DFT results

With DFT (r2SCAN), we obtain for KLiCu2Br4 in I222 (+0.5% uniaxial strain along [010]) an E(ε) − E(0) of 0.031 meV atom⁻¹ and a uniaxial tensile stress (negative in compression) of 0.070 GPa.

With SCAN, we obtain for B3As2Sb in I-4m2 (+6.75% shear strain between [001] and [110]) an E(ε) − E(0) of 28.86 meV atom⁻¹ and a shear stress τ of 9.102 GPa.

Calculations on As2 S1 Se2 in R-3m (biaxially strained by -1.5% in the (0001) plane) with vdW-DF-cx yield an E(ε) − E(0) of 4.071 meV atom⁻¹ and an average of the two in-plane principal stresses (tension taken as positive) of -2.003 GPa.

Calculations on ZrPd2O6 in P-31m (-1% uniaxial strain along [1-100]) with SevenNet-l3i5 (machine-learned potential) yield an E(ε) − E(0) of 0.688 meV atom⁻¹ and a uniaxial tensile stress (negative in compression) of -1.843 GPa.

Calculations on chalcopyrite AgTlSe2 in I-42d (-1.5% biaxial strain in the (100) plane) with hybrid DFT (HSE06) yield an E(ε) − E(0) of 1.636 meV atom⁻¹ and an average of the two in-plane principal stresses (tension taken as positive) of -0.608 GPa.

With MACE-MPA-0 (machine-learned potential), we obtain for Hf1 Rh9 V2 in P-3m1 (+1.6% biaxial strain in (0001), no Poisson relaxation) an E(ε) − E(0) of 12.73 meV atom⁻¹ and an average of the two in-plane principal stresses (tension taken as positive) of 8.433 GPa.

Calculations on Ca2Cd3Se4Te in Cm (+1.5% uniaxial strain along [100]) with DFT (r2SCAN) yield an E(ε) − E(0) of 1.330 meV atom⁻¹ and a uniaxial tensile stress (negative in compression) of 1.104 GPa.

With SevenNet-0 (machine-learned potential), we obtain for In1 Sn1 in P4/mmm (+2% strain along [100], no Poisson relaxation) an E(ε) − E(0) of 1.500 meV atom⁻¹ and a uniaxial tensile stress (negative in compression) of 0.852 GPa.

Calculations on rock-salt HfC in Fm-3m (+1% biaxial strain in the (111) plane) with PET-OMAD-S (machine-learned potential) yield an E(ε) − E(0) of 3.278 meV atom⁻¹ and an average of the two in-plane principal stresses (tension taken as positive) of 4.258 GPa.

With PET-OMAD-S (machine-learned potential), we obtain for Ni2Ga2Al in P-3m1 (+1% biaxial strain in the (0001) plane, other dimensions held) an E(ε) − E(0) of 2.525 meV atom⁻¹ and an average of the two in-plane principal stresses (tension taken as positive) of 2.929 GPa.

With DFT (r2SCAN), we obtain for As1 Ga2 O8 Ta1 in Cmmm (biaxially strained by -1.2% in the (010) plane) an E(ε) − E(0) of 5.965 meV atom⁻¹ and an average of the two in-plane principal stresses (tension taken as positive) of -8.007 GPa.

Calculations on InVO4 in Cmcm (+1.5% biaxial strain in the (100) plane, other dimensions held) with DFT-PBEsol yield an E(ε) − E(0) of 2.961 meV atom⁻¹ and an average of the two in-plane principal stresses (tension taken as positive) of 2.274 GPa.

Calculations on Cd3ZnTe4 in Amm2 (+1.5% uniaxial strain along [100]) with PET-OMat-S+D3(BJ) (machine-learned potential) yield an E(ε) − E(0) of 0.844 meV atom⁻¹ and a uniaxial tensile stress (negative in compression) of 0.547 GPa.

With PET-OMAD-S+D3(BJ) (machine-learned potential), we obtain for rhombohedral tungsten disulfide (strained +1.5% in shear between [1-100] and [11-20]) an E(ε) − E(0) of 1.172 meV atom⁻¹ and a shear stress τ of 1.506 GPa.

Calculations on Ni1 Pt1 Si1 in P3m1 (+3.6% strain along [1-100], no Poisson relaxation) with MACE-MPA-0 (machine-learned potential) yield an E(ε) − E(0) of 13.53 meV atom⁻¹ and a uniaxial tensile stress (negative in compression) of 8.355 GPa.

With DFT-PBEsol, we obtain for Al3 N4 Sc1 in R3m (biaxially strained by +0.75% in the (0001) plane) an E(ε) − E(0) of 1.583 meV atom⁻¹ and an average of the two in-plane principal stresses (tension taken as positive) of 2.936 GPa.

Calculations on Cs2 I4 Se1 in I4/mmm (biaxially strained by -1.2% in the (001) plane) with optB88-vdW yield an E(ε) − E(0) of 0.899 meV atom⁻¹ and an average of the two in-plane principal stresses (tension taken as positive) of -0.223 GPa.

With PET-OMat-S (machine-learned potential), we obtain for rock-salt ZnO in Fm-3m (-1.5% uniaxial strain along [111]) an E(ε) − E(0) of 1.491 meV atom⁻¹ and a uniaxial tensile stress (negative in compression) of -3.048 GPa.

With EAM (force field), we obtain for Ta2W2Mo in I4mm (+2% uniaxial strain along [100]) an E(ε) − E(0) of 4.885 meV atom⁻¹ and a uniaxial tensile stress (negative in compression) of 4.647 GPa.

With Stillinger-Weber (force field), we obtain for Zn4SeS2Te in I-4 (+2% biaxial strain in the (100) plane) an E(ε) − E(0) of 6.209 meV atom⁻¹ and an average of the two in-plane principal stresses (tension taken as positive) of 2.139 GPa.

With MEAM (force field), we obtain for wurtzite AlN in P63mc (-0.75% biaxial strain in the (11-20) plane) an E(ε) − E(0) of 0.987 meV atom⁻¹ and an average of the two in-plane principal stresses (tension taken as positive) of -1.712 GPa.

Calculations on bismuth niobate (BiNbO4) in Cmc21 (biaxially strained by +1% in the (001) plane) with DFT (r2SCAN) yield an E(ε) − E(0) of 2.178 meV atom⁻¹ and an average of the two in-plane principal stresses (tension taken as positive) of 2.490 GPa.

With SCAN, we obtain for Mg5SeTe4 in I-4m2 (-1% biaxial strain in the (001) plane) an E(ε) − E(0) of 0.822 meV atom⁻¹ and an average of the two in-plane principal stresses (tension taken as positive) of -0.407 GPa.

Calculations on wurtzite zinc telluride in P63mc (+4.5% strain along [0001], no Poisson relaxation) with r²SCAN+D3(BJ) yield an E(ε) − E(0) of 16.22 meV atom⁻¹ and a uniaxial tensile stress (negative in compression) of 4.309 GPa.

With WC, we obtain for Bi1 Br6 Cs1 Na2 in R3 (biaxially strained by -2.4% in the (0001) plane) an E(ε) − E(0) of 2.898 meV atom⁻¹ and an average of the two in-plane principal stresses (tension taken as positive) of -0.581 GPa.

Calculations on beta-indium monoselenide (+1% strain applied along the [11-20] axis) with r²SCAN+D3(BJ) yield an E(ε) − E(0) of 0.551 meV atom⁻¹ and a uniaxial tensile stress (negative in compression) of 0.578 GPa.

Calculations on Cd4 S1 Te4 Zn1 in R3m (biaxially strained by -0.5% in the (11-20) plane) with DFT (LDA) yield an E(ε) − E(0) of 0.393 meV atom⁻¹ and an average of the two in-plane principal stresses (tension taken as positive) of -0.407 GPa.

With DFT (r2SCAN), we obtain for Al1 Cs1 S2 in C2/c (+2.4% strain applied along the [010] axis) an E(ε) − E(0) of 1.011 meV atom⁻¹ and a uniaxial tensile stress (negative in compression) of 0.427 GPa.

With PET-OMat-S+D3(BJ) (machine-learned potential), we obtain for S1 Se1 W1 in P-3m1 (biaxially strained by -2.4% in the (0001) plane) an E(ε) − E(0) of 17.50 meV atom⁻¹ and an average of the two in-plane principal stresses (tension taken as positive) of -6.452 GPa.

With DFT-PBEsol, we obtain for CsCuC2 in P42/mmc (+1.5% uniaxial strain along [110], other dimensions held) an E(ε) − E(0) of 1.526 meV atom⁻¹ and a uniaxial tensile stress (negative in compression) of 1.185 GPa.

With rigid-ion Morse (force field), we obtain for Mg4ZnO5 in Immm (-3% biaxial strain in the (010) plane, other dimensions held) an E(ε) − E(0) of 24.78 meV atom⁻¹ and an average of the two in-plane principal stresses (tension taken as positive) of -15.45 GPa.

Calculations on layered lithium niobite (biaxially strained by +1.6% in the (11-20) plane) with DFT (r2SCAN) yield an E(ε) − E(0) of 5.021 meV atom⁻¹ and an average of the two in-plane principal stresses (tension taken as positive) of 5.549 GPa.